Calculations on a surface Pd atom (bonded to H and 9 Pd; level with the adsorbate-free surface's top heavy atom; one of 6 alike) beside reacted trisilylamine (split into H6NSi3 (on Pd) and 3 × H (on Pd)) on clean Pd(111) (adsorbed at an areal density of 0.95/nm²) with r2SCAN on r2SCAN+rVV10 geometries (remark: other products may be lower) yield a Bader charge of Pd (ground state) of 0.00 e and a Bader charge of Pd (with the core hole, counting its charge) of 0.19 e.